First-principles data

r2SCAN+rVV10 run on (001) CO2 surface in P4_2/mnm, a half-occupied layer of CO2 termination above CO2 finished: surface energy γ = 0.14 J/m2
DFT-r2SCAN run on (010) Cs2LiVO4 surface in Cmc2_1, Cs termination above Cs and O finished: surface energy γ = 0.16 J/m2